Computed values

PBEsol+DMFT run on ThCr2Si2-type Co2SmP2 finished: largest lasting moment of a d shell in the paramagnet = 0.378 μB, largest instantaneous moment of a d shell = 1.391 μB, mass enhancement of the quasiparticles = 1.713
r²SCAN+rVV10 run on IrCuZnGa in I-4m2 finished: density of states within about 0.2 eV of the Fermi level = 0.294 states/eV per atom, mean Fermi velocity = 7.586 10⁵ m/s